First-principles data

O vacancy near the interface of amorphous HfO$_{2}$ on monolayer WSe$_{2}$, 3-coordinated site (all Hf) in amorphous HfO$_{2}$, 5.0 Å away from interface 2 | HSE06+D3(BJ) (remark: one site in one model; one charge is only metastable; the defect moves or rebonds away from this site; a lower structure may be missing; this method missed its lab check; includes rebonding) | vertical level above valence band of monolayer WSe2 (charge +1 to +2): 0.44 eV | mass-weighted displacement ΔQ between the charge states (+2/+1): 13.1 amu^½ Å